Relaxed structures from a DFT study of interstitial Pd at the Lomer edge dislocation in Si (Fd-3m)

They can include metastable forms and reference structures, such as a clean host or a free molecule. Learned potentials proposed many of the starting structures, and made any amorphous part.

The defect in the dipole's cell (PdSi560), relaxed in r2SCAN:
561
Lattice="19.118 -19.3038 -1.9265 19.1181 19.3038 1.9234 0 0 15.3992" pbc="T T T"
Si 19.203 -17.247 -0.001
Si 21.218 -15.865 -0.001
Si 17.396 -15.837 0
Si 15.891 -11.683 -0.002
Si 19.627 -11.739 -0.001
Si 23.466 -11.735 0.002
Si 12.125 -11.558 -0.001
Si 25.445 -10.375 0.007
Si 10.194 -10.293 -0.001
Si 14.048 -10.295 -0.001
Si 17.78 -10.321 -0.001
Si 21.549 -10.346 0.001
Si 8.274 -6.474 -0.001
Si 12.112 -6.474 -0.001
Si 15.821 -6.312 -0.001
Si 19.522 -6.195 0
Si 23.39 -6.166 0.006
Si 31.325 -6.082 0.028
Si 27.366 -6.01 -0.028
Si 10.192 -5.239 -0.001
Si 6.492 -5.024 -0.001
Si 13.894 -5.024 -0.001
Si 17.569 -4.815 -0.002
Si 21.382 -4.802 -0.001
Si 25.268 -4.721 -0.009
Si 33.363 -4.749 0.003
Si 29.403 -4.614 0.022
Si 8.999 -1.246 -0.001
Si 11.38 -1.246 0
Si 5.413 -0.765 0
Si 14.964 -0.763 0
Si 1.547 -0.709 0
Si 18.828 -0.704 0.002
Si 35.916 -0.665 -0.002
Si 22.687 -0.649 0.004
Si 26.614 -0.503 0.042
Si 31.994 -0.526 0.009
Si 18.853 -18.592 1.924
Si 17.582 -14.482 1.924
Si 21.395 -14.496 1.925
Si 19.533 -13.105 1.925
Si 23.395 -13.136 1.927
Si 15.824 -12.995 1.923
Si 10.194 -9.013 1.924
Si 14.048 -9.011 1.924
Si 17.779 -8.986 1.924
Si 21.548 -8.955 1.925
Si 25.452 -8.926 1.922
Si 29.313 -8.925 1.922
Si 8.262 -7.748 1.924
Si 12.124 -7.748 1.924
Si 15.891 -7.624 1.924
Si 19.622 -7.563 1.924
Si 23.465 -7.569 1.928
Si 27.378 -7.467 1.909
Si 10.192 -3.993 1.924
Si 6.583 -3.723 1.924
Si 13.801 -3.723 1.924
Si 17.381 -3.459 1.923
Si 21.205 -3.433 1.924
Si 25.151 -3.338 1.923
Si 33.476 -3.344 1.923
Si 29.332 -3.112 1.914
Si 8.503 -2.478 1.924
Si 11.88 -2.479 1.924
Si 4.988 -2.098 1.925
Si 15.395 -2.097 1.923
Si 19.188 -2.05 1.924
Si 23.042 -2.014 1.92
Si 35.578 -2.02 1.922
Si 27.053 -1.901 1.921
Si 31.584 -1.894 1.92
Si 7.938 1.896 1.925
Si 12.442 1.895 1.925
Si 3.94 2.022 1.925
Si 16.441 2.023 1.925
Si 20.294 2.062 1.927
Si 24.083 2.115 1.931
Si 34.531 2.107 1.925
Si 27.621 2.483 1.922
Si 30.998 2.474 1.918
Si 10.19 3.111 1.925
Si 6.044 3.344 1.925
Si 14.337 3.342 1.925
Si 18.281 3.44 1.925
Si 22.101 3.472 1.927
Si 25.696 3.723 1.922
Si 32.921 3.719 1.921
Si 29.313 3.993 1.922
Si 8.257 7.481 1.928
Si 12.133 7.478 1.927
Si 16.042 7.563 1.926
Si 19.878 7.564 1.924
Si 23.613 7.623 1.923
Si 27.381 7.746 1.922
Si 10.197 8.919 1.93
Si 14.064 8.923 1.929
Si 17.956 8.955 1.925
Si 21.724 8.984 1.923
Si 25.457 9.009 1.923
Si 23.684 12.992 1.923
Si 16.13 13.129 1.926
Si 19.986 13.106 1.924
Si 18.126 14.495 1.924
Si 21.935 14.487 1.923
Si 19.201 -17.248 3.849
Si 21.217 -15.866 3.849
Si 17.394 -15.839 3.847
Si 15.891 -11.683 3.849
Si 19.628 -11.738 3.85
Si 23.47 -11.728 3.849
Si 12.126 -11.557 3.848
Si 25.451 -10.362 3.849
Si 10.194 -10.293 3.848
Si 14.049 -10.294 3.849
Si 17.78 -10.322 3.849
Si 8.273 -6.474 3.849
Si 12.113 -6.473 3.848
Si 15.823 -6.311 3.849
Si 19.526 -6.194 3.848
Si 27.352 -6.028 3.842
Si 31.282 -6.039 3.848
Si 10.193 -5.239 3.849
Si 6.491 -5.024 3.849
Si 13.896 -5.024 3.849
Si 17.574 -4.816 3.848
Si 21.39 -4.805 3.848
Si 25.285 -4.736 3.846
Si 33.343 -4.742 3.848
Si 29.319 -4.569 3.842
Si 9.001 -1.245 3.849
Si 11.383 -1.246 3.849
Si 5.412 -0.766 3.85
Si 14.971 -0.765 3.849
Si 1.543 -0.709 3.85
Si 18.842 -0.708 3.849
Si 22.715 -0.664 3.846
Si 35.909 -0.666 3.847
Si 26.664 -0.546 3.846
Si 31.969 -0.542 3.844
Si 7.545 0.545 3.85
Si 12.837 0.544 3.849
Si 3.606 0.669 3.85
Si 16.778 0.669 3.849
Si 20.651 0.713 3.846
Si 24.524 0.768 3.844
Si 34.103 0.769 3.845
Si 28.12 1.244 3.844
Si 30.503 1.242 3.845
Si 18.108 4.808 3.85
Si 25.607 5.023 3.847
Si 33.014 5.021 3.846
Si 29.313 5.237 3.848
Si 19.971 6.199 3.85
Si 23.679 6.311 3.848
Si 27.391 6.471 3.847
Si 31.233 6.472 3.847
Si 17.961 10.345 3.849
Si 21.727 10.319 3.848
Si 25.458 10.293 3.847
Si 19.884 11.74 3.849
Si 23.615 11.68 3.848
Si 22.121 15.843 3.848
Si 18.299 15.867 3.849
Si 20.313 17.251 3.848
Si 21.55 -10.344 3.85
Si 23.394 -6.164 3.851
Si 10.192 4.571 3.851
Si 6.169 4.741 3.851
Si 14.216 4.738 3.851
Si 21.921 4.823 3.851
Si 8.231 6.035 3.852
Si 12.155 6.032 3.852
Si 16.109 6.164 3.851
Si 14.075 10.349 3.86
Si 16.045 11.729 3.851
Si 12.156 11.79 3.869
Si 18.853 -18.592 5.773
Si 17.581 -14.484 5.772
Si 21.397 -14.493 5.773
Si 19.532 -13.105 5.774
Si 23.398 -13.131 5.774
Si 15.823 -12.997 5.774
Si 10.194 -9.013 5.773
Si 14.048 -9.011 5.773
Si 17.781 -8.985 5.774
Si 21.55 -8.953 5.774
Si 25.45 -8.927 5.775
Si 29.313 -8.923 5.773
Si 8.262 -7.748 5.774
Si 12.125 -7.748 5.773
Si 15.891 -7.623 5.774
Si 19.624 -7.562 5.773
Si 23.468 -7.565 5.776
Si 27.378 -7.474 5.77
Si 10.192 -3.993 5.774
Si 6.583 -3.723 5.774
Si 13.803 -3.723 5.773
Si 17.385 -3.46 5.773
Si 21.211 -3.435 5.773
Si 25.16 -3.336 5.769
Si 33.469 -3.343 5.771
Si 29.32 -3.106 5.764
Si 8.504 -2.478 5.774
Si 11.881 -2.479 5.774
Si 4.987 -2.099 5.774
Si 15.397 -2.098 5.773
Si 19.193 -2.052 5.773
Si 23.05 -2.017 5.77
Si 35.574 -2.02 5.771
Si 27.057 -1.891 5.774
Si 31.576 -1.892 5.768
Si 7.938 1.895 5.775
Si 12.444 1.894 5.774
Si 3.939 2.022 5.775
Si 16.446 2.021 5.774
Si 20.304 2.056 5.77
Si 24.102 2.1 5.769
Si 34.527 2.104 5.768
Si 27.622 2.474 5.772
Si 31 2.475 5.772
Si 10.191 3.11 5.775
Si 6.044 3.343 5.775
Si 14.34 3.34 5.775
Si 18.288 3.435 5.771
Si 22.113 3.462 5.77
Si 25.701 3.721 5.771
Si 32.922 3.72 5.771
Si 29.311 3.99 5.771
Si 8.256 7.486 5.776
Si 12.129 7.483 5.775
Si 16.041 7.563 5.777
Si 19.876 7.567 5.771
Si 23.614 7.624 5.771
Si 27.381 7.746 5.771
Si 10.192 8.93 5.775
Si 14.065 8.922 5.781
Si 17.955 8.956 5.773
Si 21.724 8.984 5.772
Si 25.458 9.009 5.772
Si 23.682 12.993 5.772
Si 16.116 13.134 5.774
Si 19.979 13.108 5.773
Si 18.116 14.496 5.773
Si 21.93 14.487 5.773
Si 19.202 -17.248 7.697
Si 21.218 -15.865 7.698
Si 17.394 -15.838 7.696
Si 15.891 -11.683 7.698
Si 19.628 -11.738 7.699
Si 23.471 -11.728 7.699
Si 12.125 -11.559 7.698
Si 25.451 -10.362 7.701
Si 10.194 -10.294 7.698
Si 14.048 -10.295 7.698
Si 17.78 -10.321 7.698
Si 21.551 -10.343 7.699
Si 8.273 -6.474 7.699
Si 12.113 -6.473 7.698
Si 15.823 -6.311 7.698
Si 19.527 -6.194 7.698
Si 23.395 -6.162 7.701
Si 27.355 -6.014 7.69
Si 31.285 -6.04 7.698
Si 10.193 -5.239 7.698
Si 6.491 -5.024 7.698
Si 13.896 -5.024 7.698
Si 17.574 -4.815 7.698
Si 21.39 -4.804 7.699
Si 25.283 -4.73 7.695
Si 33.346 -4.743 7.695
Si 29.327 -4.562 7.689
Si 9.001 -1.245 7.698
Si 11.382 -1.246 7.699
Si 5.412 -0.766 7.699
Si 14.971 -0.765 7.697
Si 1.544 -0.709 7.699
Si 18.842 -0.709 7.698
Si 22.711 -0.66 7.691
Si 35.909 -0.666 7.695
Si 26.661 -0.549 7.707
Si 31.977 -0.535 7.686
Si 7.545 0.544 7.699
Si 12.837 0.544 7.699
Si 3.606 0.668 7.699
Si 16.778 0.668 7.698
Si 20.648 0.715 7.695
Si 24.522 0.769 7.695
Si 34.106 0.772 7.691
Si 28.118 1.242 7.699
Si 30.502 1.242 7.698
Si 10.191 4.572 7.699
Si 6.169 4.742 7.699
Si 14.214 4.739 7.698
Si 18.111 4.804 7.695
Si 21.918 4.828 7.687
Si 25.608 5.025 7.694
Si 33.013 5.019 7.698
Si 29.313 5.237 7.695
Si 8.23 6.037 7.699
Si 12.152 6.035 7.698
Si 16.113 6.158 7.696
Si 19.969 6.201 7.692
Si 23.679 6.311 7.695
Si 27.392 6.472 7.695
Si 31.233 6.471 7.696
Si 17.958 10.346 7.698
Si 21.725 10.319 7.697
Si 25.457 10.293 7.697
Si 14.062 10.365 7.699
Si 16.041 11.732 7.698
Si 19.881 11.74 7.697
Si 23.614 11.68 7.697
Si 12.136 11.819 7.7
Si 22.119 15.843 7.698
Si 18.296 15.867 7.698
Si 20.311 17.251 7.698
Si 18.856 -18.591 9.622
Si 17.581 -14.484 9.622
Si 21.396 -14.494 9.623
Si 19.532 -13.105 9.623
Si 23.396 -13.133 9.623
Si 15.824 -12.996 9.623
Si 10.194 -9.014 9.623
Si 14.048 -9.011 9.622
Si 17.78 -8.986 9.622
Si 21.55 -8.952 9.624
Si 25.454 -8.922 9.627
Si 29.317 -8.926 9.622
Si 8.262 -7.749 9.623
Si 12.124 -7.748 9.623
Si 15.891 -7.624 9.622
Si 19.622 -7.563 9.622
Si 23.469 -7.563 9.628
Si 27.383 -7.463 9.61
Si 10.192 -3.994 9.623
Si 6.583 -3.724 9.623
Si 13.801 -3.723 9.623
Si 17.38 -3.459 9.622
Si 21.205 -3.434 9.623
Si 25.145 -3.329 9.616
Si 33.48 -3.347 9.62
Si 29.364 -3.097 9.608
Si 8.503 -2.479 9.623
Si 11.879 -2.479 9.624
Si 4.988 -2.099 9.624
Si 15.394 -2.097 9.623
Si 19.187 -2.051 9.624
Si 23.038 -2.009 9.616
Si 35.58 -2.021 9.62
Si 27.048 -1.892 9.646
Si 31.598 -1.886 9.605
Si 7.938 1.896 9.624
Si 12.441 1.895 9.623
Si 3.94 2.022 9.624
Si 16.439 2.023 9.621
Si 20.292 2.062 9.616
Si 24.069 2.13 9.596
Si 34.528 2.106 9.617
Si 27.619 2.483 9.621
Si 30.994 2.471 9.627
Si 10.19 3.111 9.623
Si 6.044 3.344 9.624
Si 14.336 3.342 9.623
Si 18.28 3.439 9.621
Si 22.092 3.481 9.61
Si 25.694 3.725 9.618
Si 32.918 3.717 9.624
Si 29.31 3.993 9.62
Si 8.257 7.485 9.624
Si 12.13 7.482 9.623
Si 16.044 7.559 9.618
Si 19.879 7.563 9.62
Si 23.613 7.622 9.62
Si 27.381 7.746 9.621
Si 10.193 8.928 9.623
Si 14.068 8.918 9.614
Si 17.957 8.954 9.621
Si 21.725 8.983 9.621
Si 25.457 9.008 9.621
Si 23.682 12.992 9.622
Si 16.118 13.133 9.622
Si 19.98 13.107 9.622
Si 18.117 14.496 9.622
Si 21.931 14.487 9.622
Si 19.201 -17.248 11.548
Si 21.217 -15.865 11.548
Si 17.393 -15.839 11.547
Si 15.892 -11.682 11.548
Si 19.628 -11.738 11.548
Si 23.47 -11.73 11.547
Si 12.125 -11.558 11.548
Si 25.45 -10.366 11.549
Si 10.193 -10.294 11.548
Si 14.049 -10.295 11.548
Si 17.781 -10.32 11.548
Si 21.551 -10.344 11.548
Si 8.274 -6.475 11.548
Si 12.112 -6.474 11.547
Si 15.82 -6.312 11.547
Si 19.52 -6.196 11.546
Si 31.35 -6.116 11.531
Si 10.192 -5.239 11.548
Si 6.493 -5.024 11.548
Si 13.893 -5.024 11.548
Si 17.567 -4.815 11.548
Si 33.368 -4.753 11.542
Si 25.246 -4.714 11.545
Si 29.503 -4.601 11.483
Si 8.999 -1.246 11.548
Si 11.379 -1.246 11.548
Si 5.413 -0.765 11.549
Si 14.962 -0.764 11.547
Si 1.546 -0.709 11.548
Si 18.825 -0.704 11.545
Si 35.915 -0.666 11.544
Si 22.68 -0.644 11.531
Si 26.56 -0.471 11.511
Si 31.988 -0.529 11.527
Si 7.545 0.545 11.549
Si 12.832 0.546 11.548
Si 3.607 0.669 11.549
Si 16.767 0.671 11.546
Si 20.627 0.723 11.541
Si 24.465 0.819 11.518
Si 34.113 0.775 11.541
Si 28.102 1.248 11.547
Si 30.49 1.23 11.55
Si 10.191 4.572 11.549
Si 6.169 4.742 11.549
Si 14.214 4.739 11.548
Si 18.107 4.808 11.546
Si 21.919 4.824 11.545
Si 25.605 5.025 11.544
Si 33.014 5.02 11.547
Si 29.311 5.237 11.546
Si 8.231 6.037 11.549
Si 12.154 6.034 11.547
Si 16.108 6.164 11.547
Si 19.97 6.199 11.546
Si 23.677 6.312 11.546
Si 27.39 6.471 11.546
Si 31.232 6.471 11.546
Si 14.08 10.344 11.534
Si 17.963 10.343 11.546
Si 21.728 10.318 11.546
Si 25.458 10.292 11.546
Si 16.048 11.727 11.544
Si 19.885 11.739 11.546
Si 23.616 11.679 11.546
Si 12.162 11.782 11.528
Si 22.122 15.843 11.547
Si 18.301 15.867 11.547
Si 20.315 17.251 11.547
Si 23.381 -6.171 11.562
Si 27.359 -6.067 11.567
Si 21.378 -4.803 11.551
Pd 27.538 -3.833 12.687
Si 18.857 -18.591 13.473
Si 17.581 -14.484 13.472
Si 21.396 -14.494 13.473
Si 19.532 -13.105 13.473
Si 23.396 -13.133 13.473
Si 15.824 -12.996 13.472
Si 10.194 -9.014 13.473
Si 14.048 -9.011 13.473
Si 17.78 -8.985 13.473
Si 21.547 -8.955 13.475
Si 25.444 -8.946 13.483
Si 29.318 -8.941 13.477
Si 8.262 -7.749 13.473
Si 12.124 -7.748 13.473
Si 15.89 -7.623 13.473
Si 19.623 -7.561 13.473
Si 23.467 -7.572 13.484
Si 27.373 -7.509 13.481
Si 10.187 -3.995 13.473
Si 6.583 -3.724 13.473
Si 13.79 -3.725 13.473
Si 17.354 -3.46 13.473
Si 21.139 -3.436 13.474
Si 33.527 -3.358 13.471
Si 24.986 -3.302 13.488
Si 29.689 -3.256 13.479
Si 8.502 -2.478 13.473
Si 11.872 -2.479 13.474
Si 4.991 -2.098 13.474
Si 15.377 -2.096 13.473
Si 19.147 -2.047 13.474
Si 22.93 -1.991 13.464
Si 35.606 -2.023 13.472
Si 31.69 -1.864 13.471
Si 26.752 -1.739 13.466
Si 7.938 1.896 13.474
Si 12.441 1.896 13.474
Si 3.939 2.022 13.474
Si 16.44 2.024 13.473
Si 20.294 2.061 13.472
Si 24.082 2.118 13.472
Si 34.526 2.104 13.47
Si 27.616 2.483 13.472
Si 30.994 2.471 13.47
Si 10.19 3.111 13.474
Si 6.044 3.344 13.474
Si 14.336 3.343 13.473
Si 18.28 3.44 13.473
Si 22.1 3.473 13.473
Si 25.693 3.726 13.471
Si 32.918 3.717 13.47
Si 29.309 3.992 13.472
Si 8.257 7.484 13.475
Si 12.132 7.48 13.472
Si 16.041 7.564 13.473
Si 19.878 7.564 13.472
Si 23.612 7.623 13.471
Si 27.38 7.746 13.471
Si 10.196 8.924 13.473
Si 14.063 8.925 13.471
Si 17.956 8.955 13.472
Si 21.724 8.984 13.471
Si 25.457 9.009 13.471
Si 23.685 12.991 13.471
Si 16.136 13.128 13.47
Si 19.988 13.105 13.472
Si 18.13 14.495 13.472
Si 21.936 14.486 13.472
Si 7.545 0.546 15.399
Si 12.833 0.546 15.399
Si 3.607 0.669 15.4
Si 16.769 0.672 15.399
Si 20.632 0.723 15.401
Si 24.491 0.792 15.408
Si 34.116 0.777 15.402
Si 28.114 1.248 15.396
Si 30.5 1.236 15.394
Si 10.192 4.572 15.399
Si 6.169 4.742 15.399
Si 14.215 4.739 15.399
Si 18.108 4.808 15.398
Si 21.919 4.824 15.399
Si 25.605 5.025 15.397
Si 33.014 5.02 15.395
Si 29.312 5.238 15.396
Si 8.231 6.036 15.4
Si 12.154 6.034 15.399
Si 16.108 6.164 15.399
Si 19.97 6.199 15.398
Si 23.677 6.312 15.397
Si 27.39 6.472 15.396
Si 31.233 6.472 15.396
Si 17.961 10.344 15.398
Si 21.727 10.318 15.397
Si 25.458 10.292 15.397
Si 14.072 10.352 15.401
Si 16.046 11.729 15.398
Si 19.884 11.74 15.397
Si 23.615 11.68 15.397
Si 12.148 11.794 15.413
Si 22.128 15.842 15.397
Si 18.319 15.863 15.398
Si 20.324 17.251 15.397
